Relaxed structures from a DFT study of interstitial Li at the perfect basal screw dislocation in AlN (P63mc)

They can include metastable forms and reference structures, such as a clean host or a free molecule. Learned potentials proposed many of the starting structures, and made any amorphous part.

The defect in the dipole's cell (Al288LiN288, charge +1), relaxed in r2SCAN:
577
Lattice="16.2484 -14.9327 1.5532 16.1962 14.9327 -1.5536 0 0 12.4276" pbc="T T T"
N 22.728 7.159 -0.686
Al 10.147 7.741 -0.583
Al 20.94 7.769 -0.498
N 20.94 9.671 -0.468
N 20.883 4.78 -0.405
Al 11.951 5.275 -0.381
N 11.941 7.168 -0.429
N 17.332 7.188 -0.378
Al 15.538 7.771 -0.362
N 15.539 9.665 -0.357
Al 11.954 10.232 -0.434
Al 17.331 10.266 -0.359
Al 20.894 2.907 -0.299
N 15.543 4.689 -0.287
Al 17.331 5.295 -0.307
N 17.328 12.16 -0.287
Al 15.537 12.744 -0.255
N 11.93 2.193 -0.165
N 17.322 2.196 -0.139
Al 15.53 2.794 -0.14
N 15.561 -0.299 0.118
Al 17.336 0.303 0.1
N 21.005 -0.353 0.205
Al 11.958 0.291 0.156
N 3.773 2.211 0.187
Al 29.047 2.791 0.181
N 17.35 -2.785 0.299
Al 15.551 -2.197 0.268
N 10.2 -0.303 0.349
N 25.398 2.168 0.326
N 11.963 -2.793 0.354
Al 20.85 -2.278 0.391
Al 10.175 -2.19 0.498
Al 7.442 2.796 0.521
N 10.161 -5.261 0.616
N 7.44 4.696 0.59
Al 25.439 5.278 0.589
Al 22.765 -4.658 0.671
N 22.753 -2.655 0.689
Al 22.822 -0.641 0.741
Al 23.639 7.763 0.84
Al 6.535 -4.666 0.917
Al 23.636 2.764 0.881
N 23.665 4.688 0.938
N 26.407 -5.299 0.958
N 6.523 -2.765 0.954
Al 9.228 5.27 0.964
N 9.218 7.176 0.958
Al 26.422 -2.214 1.098
N 20.02 7.21 1.081
Al 12.847 7.756 1.132
N 12.85 9.649 1.127
Al 20.029 10.26 1.103
N 28.203 -2.808 1.218
Al 4.734 -2.191 1.169
N 9.178 2.194 1.235
N 12.854 4.684 1.197
Al 20.011 5.326 1.162
N 14.641 7.175 1.193
Al 18.228 7.787 1.169
N 18.231 9.678 1.184
Al 14.643 10.25 1.2
N 26.425 -0.329 1.27
Al 6.481 0.332 1.304
N 20.018 2.202 1.306
N 18.23 4.701 1.254
Al 14.644 5.28 1.253
N 14.643 12.145 1.283
Al 18.23 12.747 1.275
N 4.721 -0.292 1.374
N 31.778 -0.291 1.445
Al 28.185 0.286 1.423
N 14.631 2.194 1.43
Al 12.842 2.79 1.374
Al 18.227 2.805 1.385
Al 1.119 0.306 1.465
N 14.642 -12.734 1.673
Al 18.239 -12.13 1.702
N 12.876 -0.3 1.725
N 18.276 -0.296 1.668
Al 14.651 0.296 1.652
Al 20.06 0.324 1.68
N 28.139 2.186 1.723
N 18.254 -10.229 1.844
N 14.658 -2.789 1.837
Al 4.681 2.814 1.783
N 12.861 -10.247 1.91
Al 14.654 -9.653 1.852
Al 20.044 -9.636 1.933
N 14.651 -7.756 1.916
Al 18.243 -7.169 1.936
N 18.249 -5.273 1.928
Al 14.652 -4.685 1.917
Al 12.864 -2.196 1.881
Al 18.239 -2.196 1.852
Al 9.221 0.276 1.894
N 6.437 2.187 1.943
Al 26.355 2.786 1.883
N 20.047 -7.737 2.022
Al 12.855 -7.168 1.983
N 12.861 -5.275 1.995
Al 20.038 -4.705 2.026
N 20.03 -2.807 1.973
N 9.237 -2.771 2.095
N 26.369 4.675 2.097
Al 6.506 5.272 2.134
N 9.242 -7.755 2.155
N 23.686 -5.242 2.238
Al 9.245 -4.672 2.183
Al 23.675 -7.17 2.253
N 23.816 -0.495 2.255
N 7.453 -5.263 2.443
Al 23.785 -2.363 2.401
N 22.726 7.182 2.425
Al 25.52 -4.743 2.512
Al 7.455 -2.18 2.495
Al 22.734 5.285 2.481
Al 10.147 7.737 2.537
N 25.546 -2.861 2.629
N 22.678 2.119 2.633
N 10.16 4.684 2.561
Al 20.936 7.786 2.611
N 20.94 9.68 2.641
N 3.824 -2.775 2.721
N 7.503 -0.285 2.709
N 20.937 4.702 2.698
Al 11.951 5.273 2.726
N 11.942 7.167 2.679
N 17.331 7.184 2.729
Al 15.538 7.77 2.746
Al 11.954 10.226 2.68
Al 17.333 10.263 2.749
Al 29.102 -2.204 2.802
Al 10.154 2.796 2.778
Al 20.929 2.804 2.822
N 15.542 4.688 2.821
Al 17.329 5.291 2.799
N 15.54 9.664 2.752
N 17.33 12.157 2.822
Al 25.496 0.241 2.857
N 11.931 2.192 2.941
Al 15.539 12.742 2.853
N 2.026 -0.287 2.992
N 29.1 -0.307 2.958
Al 3.808 0.317 2.977
Al 30.878 0.298 3.019
N 17.325 2.196 2.961
Al 15.533 2.792 2.964
N 17.338 -12.728 3.23
Al 15.548 -12.139 3.243
N 15.566 -0.297 3.22
Al 17.348 0.303 3.191
N 20.974 -0.326 3.293
Al 11.958 0.29 3.262
N 3.773 2.21 3.293
Al 29.055 2.792 3.288
N 15.556 -10.242 3.39
Al 17.348 -9.648 3.406
N 17.346 -2.786 3.406
Al 15.552 -2.195 3.374
N 25.414 2.155 3.44
N 20.955 -10.216 3.487
Al 11.959 -9.653 3.491
N 11.948 -7.756 3.543
N 17.347 -7.752 3.482
Al 15.55 -7.168 3.47
N 15.555 -5.272 3.471
Al 17.345 -4.685 3.473
N 11.962 -2.794 3.461
Al 20.961 -2.227 3.525
N 10.2 -0.303 3.454
Al 22.73 0.319 3.47
Al 20.952 -7.181 3.602
N 20.957 -5.284 3.588
Al 11.956 -4.686 3.554
Al 10.175 -2.189 3.603
Al 7.442 2.793 3.629
Al 10.154 -7.161 3.692
N 10.16 -5.264 3.721
N 7.44 4.691 3.698
Al 25.449 5.283 3.687
N 22.756 -7.753 3.78
Al 22.752 -4.737 3.801
N 22.735 -2.852 3.824
Al 23.643 7.78 3.95
Al 6.537 -4.663 4.022
Al 23.68 2.807 4.027
N 23.659 4.688 4.023
N 26.407 -5.304 4.085
N 6.524 -2.764 4.06
Al 9.23 5.26 4.074
N 9.223 7.157 4.07
Al 26.438 -2.223 4.227
N 20.025 7.19 4.177
Al 12.847 7.756 4.241
N 12.852 9.648 4.238
Al 20.028 10.266 4.211
N 28.212 -2.815 4.335
Al 4.734 -2.191 4.274
N 9.179 2.192 4.342
N 12.852 4.684 4.305
Al 20.024 5.299 4.252
N 14.64 7.174 4.3
Al 18.231 7.779 4.273
N 18.235 9.672 4.291
Al 14.643 10.249 4.308
N 26.45 -0.339 4.382
Al 6.481 0.331 4.411
N 20.001 2.192 4.425
N 18.234 4.697 4.357
Al 14.642 5.28 4.359
N 14.645 12.144 4.392
Al 18.23 12.748 4.382
N 4.72 -0.292 4.481
Al 28.201 0.286 4.534
N 14.631 2.194 4.534
Al 12.842 2.79 4.48
Al 18.218 2.802 4.489
N 31.782 -0.292 4.554
Al 1.122 0.307 4.573
N 14.648 -12.735 4.781
Al 18.238 -12.132 4.808
N 12.876 -0.301 4.83
N 18.252 -0.3 4.775
Al 14.652 0.295 4.753
Al 20.024 0.308 4.773
N 28.151 2.187 4.832
N 14.657 -2.788 4.942
Al 4.681 2.811 4.891
N 12.866 -10.246 5.018
N 18.252 -10.233 4.952
Al 14.657 -9.652 4.959
Al 20.043 -9.643 5.044
N 14.652 -7.756 5.023
Al 18.247 -7.167 5.044
N 18.252 -5.269 5.034
Al 14.652 -4.684 5.023
Al 12.864 -2.196 4.986
Al 18.247 -2.199 4.95
Al 9.222 0.276 5
Al 26.375 2.793 4.989
N 20.044 -7.749 5.138
Al 12.856 -7.167 5.088
N 12.862 -5.274 5.101
Al 20.045 -4.691 5.123
N 20.039 -2.79 5.069
N 23.751 -0.334 5.116
N 6.437 2.185 5.051
N 9.238 -2.769 5.201
N 26.37 4.681 5.198
Al 6.504 5.266 5.244
N 9.24 -7.753 5.262
Al 9.248 -4.668 5.288
Al 23.68 -7.193 5.37
N 23.691 -5.295 5.357
Al 23.693 -2.219 5.355
N 22.727 7.187 5.525
N 7.455 -5.254 5.55
Al 25.486 -4.707 5.615
Al 7.455 -2.18 5.602
Al 22.726 5.294 5.582
Al 10.143 7.749 5.637
N 25.473 -2.805 5.72
N 22.656 2.17 5.721
N 10.161 4.679 5.67
Al 20.934 7.783 5.711
N 20.939 9.678 5.745
N 3.823 -2.772 5.829
N 7.504 -0.285 5.816
N 20.931 4.711 5.807
Al 11.948 5.275 5.833
N 11.937 7.171 5.787
N 17.331 7.185 5.834
Al 11.947 10.234 5.782
Al 29.106 -2.202 5.913
Al 25.461 0.262 5.921
Al 10.155 2.793 5.886
Al 20.9 2.822 5.931
N 15.541 4.689 5.927
Al 17.329 5.293 5.902
Al 15.537 7.77 5.852
N 15.541 9.664 5.859
Al 17.333 10.262 5.854
N 17.33 12.157 5.928
N 11.932 2.19 6.048
Al 15.54 12.744 5.96
N 2.026 -0.286 6.101
N 29.107 -0.306 6.068
Al 3.808 0.318 6.085
Al 30.883 0.3 6.128
N 17.316 2.198 6.069
Al 15.526 2.794 6.069
N 17.34 -12.728 6.339
N 15.556 -0.298 6.327
Al 17.331 0.303 6.294
Al 15.551 -12.138 6.351
N 20.946 -0.299 6.399
Al 11.959 0.29 6.368
Al 22.693 0.352 6.406
N 3.773 2.21 6.403
Al 29.061 2.796 6.397
N 15.559 -10.241 6.497
Al 17.349 -9.646 6.512
N 17.348 -2.785 6.509
Al 15.552 -2.196 6.479
N 25.4 2.178 6.529
N 20.955 -10.223 6.597
Al 11.964 -9.648 6.596
N 11.949 -7.753 6.649
N 17.348 -7.749 6.589
Al 15.551 -7.166 6.576
N 15.556 -5.27 6.577
Al 17.346 -4.682 6.577
N 11.962 -2.793 6.567
Al 20.957 -2.208 6.617
N 10.201 -0.301 6.561
Al 20.957 -7.172 6.707
N 20.965 -5.269 6.69
Al 11.957 -4.684 6.66
Al 10.175 -2.186 6.71
Al 7.444 2.793 6.738
Al 10.156 -7.156 6.798
N 10.161 -5.261 6.825
N 7.441 4.69 6.808
Al 25.451 5.295 6.79
N 22.751 -7.765 6.893
Al 22.761 -4.695 6.874
N 22.741 -2.793 6.87
Al 6.536 -4.658 7.129
Al 23.673 2.833 7.117
N 23.659 4.709 7.113
Al 23.644 7.788 7.054
N 26.397 -5.285 7.179
N 6.523 -2.761 7.167
Al 9.229 5.265 7.177
N 9.219 7.165 7.171
Al 26.415 -2.202 7.31
N 20.022 7.199 7.279
Al 12.845 7.76 7.346
N 12.849 9.653 7.34
Al 20.028 10.268 7.316
N 28.195 -2.805 7.435
Al 4.734 -2.187 7.382
N 12.851 4.685 7.411
Al 20.015 5.313 7.357
N 14.638 7.176 7.406
Al 18.228 7.783 7.379
N 18.233 9.676 7.398
Al 14.641 10.252 7.413
N 26.435 -0.315 7.461
Al 6.481 0.332 7.519
N 9.18 2.192 7.452
N 19.982 2.212 7.538
N 18.228 4.704 7.463
Al 14.641 5.282 7.465
N 14.639 12.148 7.496
Al 18.23 12.75 7.489
N 4.721 -0.291 7.589
Al 28.193 0.292 7.631
N 14.629 2.195 7.643
Al 12.84 2.791 7.587
Al 18.199 2.812 7.596
N 31.781 -0.291 7.664
Al 1.121 0.309 7.681
N 14.651 -12.734 7.889
Al 18.239 -12.13 7.916
N 12.873 -0.3 7.938
N 18.235 -0.298 7.882
Al 14.647 0.296 7.862
Al 19.984 0.333 7.862
N 28.143 2.193 7.935
N 14.655 -2.788 8.047
Al 4.683 2.815 7.998
N 12.868 -10.243 8.123
N 18.253 -10.23 8.059
Al 14.659 -9.65 8.065
Al 20.044 -9.639 8.15
N 14.652 -7.754 8.129
Al 18.249 -7.163 8.15
N 18.256 -5.263 8.14
Al 14.652 -4.684 8.128
Al 12.862 -2.196 8.093
Al 18.244 -2.199 8.053
N 23.769 -0.324 8.145
Al 9.223 0.276 8.108
Al 26.368 2.807 8.088
N 20.046 -7.743 8.243
Al 12.857 -7.164 8.195
N 12.861 -5.272 8.207
Al 20.049 -4.681 8.22
N 20.046 -2.774 8.173
N 6.437 2.186 8.159
N 9.239 -2.766 8.307
N 26.372 4.692 8.298
N 9.241 -7.744 8.366
Al 9.249 -4.664 8.394
Al 23.693 -2.213 8.409
Al 6.507 5.276 8.351
Al 23.677 -7.179 8.468
N 23.686 -5.272 8.451
N 22.723 7.206 8.623
N 7.456 -5.247 8.655
Al 25.485 -4.694 8.713
Al 7.455 -2.18 8.71
Al 22.726 5.321 8.678
Al 10.142 7.749 8.736
N 25.467 -2.788 8.819
N 22.64 2.243 8.766
N 10.159 4.685 8.777
Al 20.93 7.794 8.815
N 3.823 -2.771 8.935
N 7.504 -0.285 8.924
N 20.924 4.737 8.915
Al 11.949 5.277 8.94
N 11.937 7.172 8.892
N 17.329 7.189 8.941
N 20.937 9.685 8.85
Al 11.947 10.236 8.885
Al 29.1 -2.197 9.012
Al 25.468 0.289 9.009
Al 10.154 2.797 8.994
Al 20.874 2.861 9.039
N 15.539 4.69 9.033
Al 17.324 5.298 9.01
Al 15.536 7.773 8.958
N 15.539 9.667 8.964
Al 17.332 10.266 8.961
N 17.328 12.16 9.033
Al 15.537 12.745 9.065
N 2.026 -0.285 9.208
N 29.091 -0.301 9.173
Al 3.808 0.319 9.192
Al 30.873 0.3 9.235
Al 22.597 0.448 9.22
N 11.931 2.192 9.156
N 17.314 2.199 9.18
Al 15.523 2.796 9.179
N 17.34 -12.726 9.447
N 15.553 -0.298 9.436
Al 17.323 0.305 9.405
Al 15.551 -12.137 9.46
N 20.941 -0.275 9.505
Al 11.958 0.291 9.477
N 3.773 2.212 9.509
Al 29.051 2.795 9.504
N 15.558 -10.239 9.605
Al 17.349 -9.645 9.619
N 17.341 -2.787 9.61
Al 15.546 -2.196 9.584
N 25.38 2.189 9.62
N 20.957 -10.215 9.704
Al 11.965 -9.645 9.701
N 17.348 -7.748 9.694
Al 15.55 -7.167 9.684
N 15.554 -5.271 9.684
Al 17.343 -4.685 9.681
N 11.963 -2.792 9.675
Al 20.966 -2.2 9.717
N 10.201 -0.302 9.67
N 11.951 -7.75 9.754
Al 20.959 -7.167 9.809
N 20.968 -5.263 9.79
Al 11.958 -4.683 9.768
Al 10.175 -2.188 9.819
Al 7.443 2.796 9.844
Al 10.158 -7.15 9.905
N 10.162 -5.256 9.932
N 7.44 4.695 9.913
Al 25.458 5.309 9.893
N 22.756 -7.75 10
Al 22.76 -4.685 9.969
N 22.754 -2.773 9.958
Al 6.537 -4.662 10.239
Al 23.652 2.888 10.211
N 23.676 4.76 10.182
Al 23.64 7.766 10.171
N 26.397 -5.287 10.275
N 6.524 -2.763 10.275
Al 9.227 5.271 10.283
N 9.215 7.177 10.275
Al 26.423 -2.198 10.409
N 20.018 7.218 10.384
N 12.849 9.653 10.444
Al 20.029 10.262 10.427
N 28.197 -2.801 10.537
Al 4.734 -2.19 10.49
N 12.853 4.684 10.518
Al 20.005 5.34 10.466
N 14.639 7.177 10.513
Al 12.846 7.76 10.451
Al 18.225 7.791 10.486
N 18.23 9.681 10.505
Al 14.641 10.253 10.519
N 26.395 -0.308 10.569
Al 6.482 0.332 10.625
N 9.179 2.194 10.558
N 19.989 2.195 10.65
N 18.226 4.704 10.566
Al 14.643 5.282 10.574
N 14.64 12.148 10.602
Al 18.23 12.748 10.595
N 4.721 -0.292 10.696
Al 28.169 0.291 10.739
Al 12.841 2.791 10.695
Al 18.202 2.811 10.708
N 31.778 -0.29 10.768
Al 1.119 0.308 10.787
N 14.631 2.195 10.753
N 14.644 -12.733 10.995
Al 18.24 -12.128 11.023
N 12.875 -0.3 11.047
N 18.233 -0.309 10.993
Al 14.649 0.296 10.974
Al 19.968 0.314 10.996
N 28.13 2.191 11.04
Al 4.682 2.815 11.104
N 12.863 -10.243 11.232
N 18.255 -10.226 11.166
Al 14.656 -9.651 11.173
N 14.651 -7.755 11.236
N 18.25 -5.267 11.247
Al 14.652 -4.684 11.237
N 14.658 -2.788 11.157
N 20.024 -2.795 11.246
Al 12.864 -2.195 11.202
Al 18.224 -2.209 11.154
Al 9.222 0.277 11.216
Al 26.348 2.793 11.2
Al 20.046 -9.632 11.257
Al 12.855 -7.166 11.304
Al 18.244 -7.166 11.257
N 12.861 -5.273 11.316
Al 20.039 -4.7 11.315
N 6.437 2.187 11.265
N 20.049 -7.73 11.351
N 9.238 -2.771 11.416
N 26.359 4.682 11.41
N 9.249 -7.733 11.472
Al 9.245 -4.673 11.504
Al 23.764 -2.25 11.468
Al 6.506 5.278 11.455
Al 23.673 -7.161 11.577
N 23.677 -5.233 11.567
N 23.758 -0.367 11.615
Li 22.28 0.784 11.582
N 7.453 -5.26 11.766
Al 25.503 -4.712 11.821
Al 7.455 -2.181 11.817
N 22.665 2.526 11.78
Al 22.727 5.225 11.8
N 25.5 -2.825 11.92
N 10.159 4.689 11.882
N 3.823 -2.774 12.043
N 7.503 -0.285 12.031
Al 29.099 -2.199 12.119
Al 10.153 2.799 12.1
Al 25.445 0.283 12.169
N 2.026 -0.285 12.313
N 29.087 -0.302 12.274
Al 3.808 0.318 12.298
Al 30.87 0.299 12.338
N 17.338 -12.725 12.552
Al 15.548 -12.138 12.565
N 15.557 -10.241 12.711
Al 17.347 -9.647 12.726
N 20.957 -10.215 12.809
Al 11.956 -9.651 12.812
N 17.346 -7.75 12.801
Al 15.549 -7.167 12.791
N 15.555 -5.271 12.792
Al 17.345 -4.685 12.794
N 11.949 -7.755 12.863
Al 20.961 -7.155 12.92
N 20.974 -5.23 12.903
Al 11.956 -4.685 12.876
Al 10.156 -7.157 13.017
N 22.754 -7.744 13.102
